Calculated properties

[r2SCAN ΔSCF on r2SCAN+rVV10 geometries] hydroxylated monoclinic HfO2 (001) facet with 7.6 μ-OH groups per nm², surface Hf atom (bonded to 6 O, and to O of the adsorbate; 1.1 Å below the adsorbate-free surface's top heavy atom) beside adsorbed atomic O, coverage 0.95 per nm² (remark: its lab check passed, but had no case like this; its calibration, in a metal, may not carry over; less sure for a transition metal in a compound): core-level Hf 4f7/2 binding energy (from the vacuum level of the adsorbate-free surface, calibrated to one measured line) = 21.51 eV